Calculated properties

formula & symmetry & system & theory & remark & result \\
\hline
the gas-phase ligand exchange CuI + TiCl4 → CuCl + TiCl3I & - & - & r²SCAN-D4 on a saddle from the learned potential OrbMol-v2 & not checked against measurements; DFT didn't confirm this saddle & E_el(TS) − E_el(separated reactants) for singlet step 1 of 2 -65.3 kJ mol⁻¹ \\
O/GaAs(110) with 13.3 O atoms nm⁻² adsorbed on the originally clean surface & - & removal of one surface atom as Ga(g), 1.35 nm² surface cell & r²SCAN+rVV10 & not checked against measurements; a rebuilt layer, which a real surface needn't reach; an upper bound & removal energy of the most easily removed site found, with surface species providing any ligands 6.06 eV \\
clean Ge(100)-p(2×2) with buckled dimers & - & C atom (in CH3; bonded to 3 H, and to Ge of the surface; one of 2 alike) of the adsorbed product of the step InMe2* → InMe* + Me* (earlier: InMe3 dissociates at its bond to Me), θ = 0.78 nm⁻² & HSE06 ΔSCF on r²SCAN+rVV10 geometries & its lab check passed, but had no case like this; the product may have lower forms & C 1s binding energy (referenced to the vacuum level of the adsorbate-free surface, calibrated to one measured line) 288.62 eV \\
amorphous GeSe2 network & - & reaction Ge-Se + HCl → Ge-Cl + H-Se of one molecule with one Ge-Se bond, representative scissile bond of 2.35 Å, attacked Ge center 4-fold coordinated by Se, departing Se 2-fold by Ge with a bond angle of 107° & rev-vdW-DF2 on r²SCAN+rVV10 geometries & the same calculation in r2SCAN+rVV10 missed its lab check on reaction energies; a learned potential made the glass & reaction energy ΔE referenced to the isolated molecule and the bare glass, negative if favorable 0.28 eV \\
Sb substituting for Si at the metastable form of the coincidence interface of Si-terminated NiSi2(111) with N-terminated TiN(111) & - & areal solute density 1/0.88 nm⁻², commensurate 7:12 surface cells, θ = 10.9°, ε(TiN) = -2.8%, -2.8% & DFT-PBEsol & the same calculation in r2SCAN missed its lab check; an idealized interface, with no sites tried inside the TiN; the clean interface may be only metastable; the fracture surfaces are metastable; the conductor would break within itself first & solute-induced change in the work of separation per solute atom in the Rice-Wang model, solute on the NiSi2 side after fracture (negative = embrittling) -1.71 eV \\
reaction ScCp3* → ScCp2* + (Cp)* on Al/Sc-terminated Al3Sc(111) precovered with 3.4 C2H5 per nm² & - & surface cell area 2.03 nm² & r²SCAN+rVV10//rev-vdW-DF2 & the same calculation in rev-vdW-DF2 missed its lab check on clean surfaces' barriers; the layer rearranges into a higher form than its reference, and a lower one may exist; only an estimate, as no saddle converged & activation barrier relative to the adsorbed reactant 0.03 eV \\
fluorinated MgO(111) holding 13.1 bridging F and 4.4 adsorbed HF, both per nm² & - & 0.92 nm² surface cell & r²SCAN+rVV10 & a rebuilt layer, which a real surface needn't reach & mean net atomic charge (Bader) before modification, surface O that gains 1 added H neighbours -1.73 e; q_O from Bader analysis, averaged over surface O with 1 bonded added H, after modification -1.50 e; mean O–Mg back-bond length before modification, for back bonds that stay intact, surface O bonded to 1 of the added H 2.099 Å; mean O–Mg back-bond length after modification, intact back bonds of surface O bonded to 1 added H 2.100 Å \\
a free-standing (101) film of 8 cation layers cut from polar orthorhombic (Pca21) ZrO2 & - & polar axis c, 1×2 cell, with 3 × (F⁻ added on the positive face and O replaced by F on the negative face) per 74 Å² cell & r²SCAN+rVV10 & not checked against measurements; the bare film is only metastable & ionization energy shift with respect to the bare film (referenced to the bulk band edge, average of both faces) 0.62 eV \\
bare hexagonal La2O3(0001) & - & ordered monolayer of the sulfonic acid C10H5F17O3S (R-SO3H → RSO3* + H*, R = 1H,1H,2H,2H-perfluorodecyl, H* on a surface anion), 3.74 molecules per nm², 2 per cell & r²SCAN+rVV10 on rev-vdW-DF2 geometries & this kind of calculation missed its lab check; such changes were mostly too negative; includes a rearrangement of the surface & coating-induced work function change Δφ from the vacuum level shift under flat-band conditions 1.22 eV \\
InGaZnO4 & P2/m & Si on Ga's site next to interstitial F, with its cations ordered, net spin 2 μB at charge +2 and 1 μB at charge +1 & HISS & the same atoms are lower as another defect; the pair isn't bound at some charges; such barriers missed their lab check, and real ones can be far lower & Marcus activation energy for electron capture by the defect in charge state +2 0.78 eV; classical hole capture barrier at charge +1 from the configuration coordinate diagram 0.09 eV; activation barrier for capture of a hole at charge +1, Marcus model 0.10 eV \\
amorphous In-Ga-Zn-O (In:Ga:Zn = 1:3:6) & - & Ga atom (bonded to 4 O; 3.54 Å from the defect) at an O vacancy holding one H (charge +1; as H on metal; the missing O was bonded to 1 Ga and 3 Zn; nearest metals Ga at 1.7 Å, Zn at 2.0 Å, Zn at 2.1 Å, Zn at 2.6 Å and Zn at 3.4 Å) & DFT-r2SCAN & such values missed their lab check; a learned potential made the glass & gallium-71 quadrupolar coupling C_Q 14.3 MHz; EFG asymmetry parameter η 0.87 \\
bare GaN(10-10) & - & B atom (bonded to 3 F, and to N of the surface) of intact adsorbed BF3, coverage 1.01 per nm² & HSE06 ΔSCF on r²SCAN+rVV10 geometries & its lab check passed, but had no case like this; partly dissociated, with a bond stretched by over 18% & B 1s binding energy (referenced to the vacuum level of the adsorbate-free surface, calibrated to one measured line) 198.16 eV \\
Sb_i in a-SiBCN:H (8% H) & - & charge state 0, averaged over cells & HSE06 on r²SCAN geometries & not checked against measurements; the glass is a bond-switching model; charge or spin leaves the guest in some cells; the guest binds to a flaw of the glass in some cells; may be too low, as a lower state was found & migration barrier over 10 Å from the lowest-energy site 2.52 eV \\
an extra La atom in amorphous Zr2Al2O7 & - & charge +3, Fermi level at mid-gap, mean over cells' lowest sites & DFT-r2SCAN & not checked against measurements; a learned potential made the glass & E_sol vs. bulk La -4.52 eV; solution energy relative to a free lanthanum atom -8.45 eV \\
interstitially incorporated Ir in amorphous Hf2Si2O5N2 & - & charge state +1, averaged over cells & DFT-r2SCAN & not checked against measurements; a learned potential made the glass; a lower path may be missing & migration barrier over 10 Å from the lowest-energy site 3.19 eV \\
fluorinated bixbyite In2O3(111), with 3.4 F per nm² & - & reaction In* + F* + CH3COOH(g) → In(CH3COO)* + HF(g) at a top In atom (originally bonded to 3 O and 3 F), 1.78 nm² cell & RPBE//r²SCAN+rVV10 & not checked against measurements; a state may be metastable & reaction energy of ligand uptake 0.42 eV \\
amorphous HfO2 slab bearing 6.7 OH per square nanometer of surface & - & band of the O-H stretch of OH bonded to two Hf (2 modes per cell) at the reacting site after the step O-H* + O-HfCl3* → (O)2HfCl2* + HCl (earlier: HfCl4 binds at O-H and loses Cl as HCl), cell area 1.2 nm² & r²SCAN+rVV10 & not checked against measurements; one small patch, and a learned potential made the glass; the product may have lower forms & IR band intensity per simulation cell (electric field along the surface normal) 37 km/mol \\
α-cristobalite SiO2(101) with 4.9 single silanols per nm² & - & reaction O-H* + GeF4 → O-GeF3* + HF (first ligand exchange), 1.63 nm² cell & RPBE//r²SCAN+rVV10 & r2SCAN+rVV10 missed its lab check on barriers; the saddle covers only part of the step & transition-state energy above the adsorbed reactants 0.51 eV; ΔE‡ relative to separated reactants 0.80 eV; overall kinetic barrier (largest E_later − E_earlier over all pairs of states, counting desorption) 0.80 eV \\
ZnO (wurtzite), Co content 16.7% of cation sites & - & single-domain, fully relaxed Zn40Co8O48 supercell, one special quasi-random structure & DFT-HSE06 & the same calculation in r2SCAN+rVV10 missed its lab check; an electronic state is unsure & piezoelectric tensor component d33 9.7 pm/V; piezoelectric tensor component d31 -4.7 pm/V; piezoelectric tensor component d15 -9.9 pm/V; film piezoelectric modulus d33,f under substrate clamping, along c 5.15 pm/V \\
reaction MoH2Cp2* → MoH2(Cp)* + (Cp)* on Mo(110) precovered with 11.4 NH per nm² & - & surface cell area 1.75 nm² & rev-vdW-DF2 & this method missed its lab check on clean surfaces' barriers; the clean surface was searched harder than the layer; it binds differently on the clean surface & difference in gas-referenced transition-state energy between the covered and clean surfaces (covered − clean) 5.36 eV \\
initially bare rutile TiO2(110) surface at HBr coverage of 5.2 nm⁻² & - & reaction HBr(g) → HBr(surface, split or whole), 1.15 nm² surface cell & RPBE//r²SCAN+rVV10 & not checked against measurements; a rebuilt layer, which a real surface needn't reach; sensitive to the slab's thickness & integral reaction energy at this coverage, averaged from zero coverage -0.18 eV; coverage-averaged reaction energy, 3.5 nm⁻² → this coverage 0.40 eV \\
α-alumina & - & F–Ga complex (F_O–Ga_Al), charge 0, spin 1/2, about C1 symmetry, nucleus: F with 3 Al at 1.80 to 2.10 Å, part of the defect, 2.29 Å from the atom with the most spin & DFT-HSE06 & this charge is never the stable one; in a test radical the isotropic part was over 25% off the all-electron value & ¹⁹F isotropic hyperfine interaction A_iso 1337 MHz; anisotropic ¹⁹F hyperfine constant b (A∥ = a + 2b) 104 MHz \\
cubic boron nitride & F-43m, cubic & Mn on the B site (Mn_B), total spin moment of 4 μB in the 0 charge state and 5 μB in the -1 charge state & DD-r²SCAN + one-dimensional multiphonon theory with HSE06 coupling & from an extrapolated curve; other routes probably dominate; such values missed their lab check badly, and real capture can be far faster & direct MPE hole capture cross section at 300 K (initial charge -1) 2.2e-24 cm² \\
the aqueous cleavage of the Ge-Ge bond of Ge(GeH3)(OH)F-GeH3 (a cluster model of germanium) by F⁻ & - & 3 further explicit waters, etchant at 1 mol/L, an alternative to the lowest path found, associative path & r²SCAN-D4/SMD//B3LYP-D4 & this method missed its lab check; rough, as a constrained structure stands in for a saddle; ωB97M-V's barriers for Ge and SiGe are far above those from measured etch rates & Gibbs free energy barrier at 25 °C (largest rise from the reactants or any preceding minimum) 109.1 kJ mol⁻¹ \\
O diffusion along the coincidence interface of Ir(111) with bcc Ta(110) & - & 6:5 coincidence cell, rotation angle 19.5°, Ta strained by 0.8% and -1.3% & DFT-r2SCAN & this method missed its lab check; an idealized interface; metastable, as the host can rebuild around the defect; the defect probably lies lower away from the interface & Q ∥ [-101] (incl. any defect formation) 0.07 eV; Q ∥ [1-21] (incl. any defect formation) 3.63 eV; minimum activation energy over directions, referenced to bulk diffusion -2.79 eV; ΔQ + E_seg for the direction of lowest activation energy, with ΔQ = Q_gb − Q_bulk -5.76 eV \\
amorphous In-Ga-Zn oxide (In:Ga:Zn = 2:3:1) & - & Ga atom (neighbours O at 1.87, 1.88 and 1.93 Å; H at 1.53 Å; nearest metal Ga at 3.02 Å; 1.53 Å from the defect) at an O vacancy with one H 3.0 Å away (charge -1; as H on metal; the missing O was bonded to 2 Ga and 1 Zn; the metals nearest to the vacant site are Zn at 1.8 Å, In at 2.0 Å, In at 2.5 Å, Ga at 3.3 Å and Ga at 3.5 Å) & DFT-r2SCAN & such values missed their lab check; a learned potential made the glass; metals trap two of the electrons, and in HSE06 such forms are almost never as stable as charge +1; includes a lasting rearrangement of the glass & gallium-71 quadrupolar coupling C_Q -28.8 MHz; EFG asymmetry parameter η 0.64 \\
SiCl4* → SiCl3* + Cl* on I-precovered, Si-terminated tetragonal MoSi2(112) (5.6 I/nm²) & - & surface cell area 1.24 nm² & harmonic transition-state theory on optB88-vdW//rev-vdW-DF2 & the same calculation in rev-vdW-DF2 missed its lab check on clean surfaces' barriers; the surface itself rearranges; the barrier may be too high, as the path starts above the reactants' lowest state; the layer rearranges into a higher form than its reference, and a lower one may exist; the search may have missed a lower arrangement of the layer; may be too fast, as any rise to the separated fragments isn't counted & log10 of the rate constant of the forward reaction in s⁻¹ at 200 °C -10.8; log10 of the rate constant of the forward reaction in s⁻¹ at 300 °C -6.8; log10 of the rate constant of the forward reaction in s⁻¹ at 400 °C -4.1 \\
the reaction HfCp2Cl2* + H* → HfCpCl2* + CpH* on Si-terminated HfSi(210) (axes b < c < a) & - & - & rev-vdW-DF2 & this method missed its lab check; the path may rise further; a lower path, on which other bonds change too, may exist; only an estimate, as no saddle converged & E_a relative to separately adsorbed reactants 1.42 eV \\
3C-silicon carbide & - & B–B complex (B_Si–B_Si), 3C, q = -1, S = 1/2, approx. Cs point group & PBEsol on HSE06 geometries & - & net spin magnetization summed over all B sites 0.06 electrons; net spin magnetization summed over all C sites 0.85 electrons; net spin magnetization summed over all Si sites 0.09 electrons \\
gaseous BH2(NEtMe) & - & name: (ethylmethylamino)borane & binary-encounter-Bethe (BEB) theory on G0W0 levels//ωB97X-D3(BJ) & not checked against measurements & total electron impact ionisation cross-section at 70 eV 13.7 Å²; total electron impact ionisation cross-section at 100 eV 13.3 Å²; total electron impact ionisation cross-section at 200 eV 10.5 Å²; total electron impact ionisation cross-section at 500 eV 6.11 Å²; total electron impact ionisation cross-section at 1000 eV 3.69 Å² \\
amorphous As2Se3 network & - & one Ar atom, one amorphous cell, at the diffusion path's bottleneck, nearest atom 1.71 Å from its center in the gas-free matrix, minimum penetrant–matrix distance Ar–As 3.07 Å & r²SCAN+rVV10 & a learned potential made the glass; a lower path may be missing; the top is approximate, as no saddle converged & distance covered in the barrier-crossing hop 4.9 Å; maximum displacement of any glass atom between the initial and final states of the hop 2.4 Å; hopping barrier for that one jump from its shallower minimum, using coarser settings 0.10 eV; single-jump E_a from the more stable side (coarser settings) 1.09 eV \\
silicon-I & - & Al–Au complex (Al_Si–Au_Si), charge 0, spin 1, about C3v symmetry, nucleus: Si with 4 Si at 2.36 to 2.37 Å, 5.78 Å from the atom with the most spin, mean of 3 alike & PBEsol on HSE06 geometries & the ground state is unsure & Voronoi atomic spin population ρ 0.019 electrons \\